Calculated properties

LDA on r2SCAN+rVV10 geometries run on a free-standing (001) film of 6 cation layers cut from tetragonal (P42/nmc) Hf0.5Zr0.5O2, indexed on a 3.6 × 3.6 × 5.2 Å cell, Hf and Zr in alternate planes, with 1 NH3 taken up on each face per 26 Å² cell (remark: not checked against measurements; the film left that phase as it relaxed, and what it became depends on the search; the bare film is only metastable) finished: energy change from the bare film (per NH3 taken up, negative if favorable) = -1.911 eV
LAK ΔSCF on r2SCAN geometries run on a-InGaZnO4, Zn atom (with a share of the trapped electrons; neighbours O at 2.06, 2.16, 2.17 and 2.26 Å; nearest metal Ga at 2.60 Å; 1.94 Å from the defect) at an O vacancy holding one H (charge -1; as H on metal; the missing O was bonded to 2 Ga and 1 Zn; nearest metals Ga at 1.4 Å, Zn at 1.9 Å, Ga at 2.3 Å, Ga at 3.0 Å and Zn at 3.4 Å) (remark: not checked against measurements; a learned potential made the glass; it may ionize in a larger cell; metals trap two of the electrons, and in HSE06 such forms are almost never as stable as charge +1; without the cell's charged background, about 0.2 eV higher per unit of positive charge) finished: core-level Zn 2p binding-energy shift (relative to its element's mean in the defect-free film) = -0.49 eV
DFT (PBEsol) run on perovskite polymorph of NaTaO3, (110) film at 0% biaxial strain, space group P-1, pseudocubic axes a ≤ b, single domain at 0 K and fixed strain (remark: the same calculation in r2SCAN+rVV10 missed its lab check; the soft mode is very sensitive to the pseudopotentials) finished: mean static permittivity = 169, static permittivity normal to the film = 170, static permittivity along a = 169, static permittivity along b = 160, static permittivity along c = 179
HSE06 band edges on the r2SCAN+rVV10 line-up run on IrAl/Zn0.67Mg0.33O/IrAl stack in short circuit ((0001)-oriented wurtzite film, Al-terminated (001) electrodes), 8 cation planes thick, ordered alloy with zigzag chains of the rarer cation, CsCl-type IrAl strained to fit the film, single domain (remark: this method missed its lab check; the electrode is strained by up to 6.2%; an interface reacted; a band edge is near the Fermi level in r2SCAN+rVV10, so carriers may spill into the film) finished: electron barrier (interface that the polarization points away from) = -0.44 eV, electron barrier (interface that the polarization points toward) = 0.23 eV, hole barrier (interface that the polarization points away from) = 3.88 eV, hole barrier (interface that the polarization points toward) = 3.21 eV
r2SCAN with half a core hole run on amorphous multicomponent oxide with In, Ga and Zn cations in a mole ratio of 2:1:3, O atom (neighbours Ga at 1.82 Å (which has 4 O), Zn at 1.97 Å (4 O), In at 2.19 Å (5 O)), defect-free, quenched sample 4, 1 eV broadening, energy scale calibrated to ZnO's measured peak (remark: such values missed their lab check; a learned potential made the glass) finished: onset of the O K-edge absorption (where the cross-section reaches 0.25 Mb) = 531.57 eV, centroid of the O K-edge absorption (over 528 to 548 eV) = 538.62 eV, peak energy of the O K-edge absorption (1st of 4 peaks) = 533.5 eV, peak energy of the O K-edge absorption (2nd of 4 peaks) = 534.9 eV, peak energy of the O K-edge absorption (3rd of 4 peaks) = 537.5 eV, peak energy of the O K-edge absorption (4th of 4 peaks) = 539.4 eV
ωB97M-V//ωB97X-D3(BJ) run on gas-phase dissociative electron attachment e⁻ + Sc(vinyl)3 → Sc(vinyl)2⁻ (rearranged) + C2H3 (remark: not checked against measurements) finished: thermochemical threshold energy at 0 K = 3.12 eV
rev-vdW-DF2 run on (0001) face of 4H-SiC fully covered with OH, one on each surface Si atom, ordered monolayer of the silanetriol C11H27NO3Si (O-H* + R-Si(OH)3 → O-Si(OH)2R* + H2O, R = 11-aminoundecyl), 4.88 molecules per nm², 2 per cell (remark: not checked against measurements; on the hexagonally stacked one of this polytype's two terraces; the silanes aren't cross-linked) finished: reaction energy per molecule (from the uncoated surface and the gas, negative if favourable) = -0.81 eV, reaction energy per area (from the uncoated surface and the gas, negative if favourable) = -4.0 eV/nm²
ωB97X-D3(BJ) run on gaseous W(CO)5(py)⁻, doublet, anion of: pentacarbonyl(pyridine)tungsten finished: zero-point energy = 3.492 eV
r2SCAN+rVV10//rev-vdW-DF2 run on reaction Mo(PhEt)2* + O* → Mo(PhEt)* + cyclo[C(CH2CH3)CHCH(O)CHCHCH]* on Mo(111), PhEt: ethylbenzene (remark: this method puts whole depositions too far uphill; an adsorbate's ring lies on the surface, and has nearly left its metal) finished: reaction energy (each species adsorbed separately) = -2.28 eV
r2SCAN with HSE06 band edges run on ordered Mg0.5Zn0.5O (Pmc2_1), Si at the Mg position, an ordered alloy (remark: a further charge may be stable) finished: highest stable charge = 2 e, lowest stable charge = 1 e
DD-PBE0 on HSE06 geometries run on zinc-blende indium monophosphide (F-43m), In antisite on the P site, charge +3, spin 1/2, about Cs symmetry, nucleus: In with 4 P at 2.54 to 2.58 Å, 6.51 Å from the atom with the most spin, mean of 2 alike (remark: this charge is never the stable one) finished: net spin on the atom (in its Voronoi cell) = 0.005 electrons
binary-encounter-Bethe (BEB) theory on G0W0 levels//ωB97X-D3(BJ) run on gaseous SnF4(NCMe), name: (acetonitrile)tetrafluorotin (remark: not checked against measurements) finished: total electron-impact ionization cross section at 15 eV = 0.190 Å², total electron-impact ionization cross section at 20 eV = 2.49 Å², total electron-impact ionization cross section at 30 eV = 6.88 Å², total electron-impact ionization cross section at 50 eV = 11.4 Å², total electron-impact ionization cross section at 70 eV = 13.1 Å², total electron-impact ionization cross section at 100 eV = 13.6 Å²